LiGaF4 [Cmmm] was studied in DFT-PBEsol, where its lowest zone-center optical phonon frequency (negative if imaginary) equals 73.93 cm^-1, its direction-averaged optical dielectric constant equals 2.235, its Tr(κ_L)/3 at 300 K equals 6.113 W/(m·K), its isotopically pure lattice thermal conductivity κ_pure at 300 K, averaged over x, y and z equals 6.132 W/(m·K) and its zero-frequency electronic refractive index (directional average) equals 1.495.

Within DFT-PBEsol, CoPt₃ intermetallic [Pm-3m] (under +3.6% shear between [110] and [001]) is found to have a lowest zone-center optical phonon frequency (negative if imaginary) of 114.2 cm^-1.

Na₂SiSeO₆ [R3] was studied in SevenNet-0 (machine-learned potential), where its lowest zone-center optical phonon frequency (negative if imaginary) equals 175.7 cm^-1.

Mo₃S₃Se₂Te [Cm] (-1.5% (001) biaxial strain) was studied in r2SCAN+D3(BJ), where its lowest zone-center optical phonon frequency (negative if imaginary) equals 100.4 cm^-1.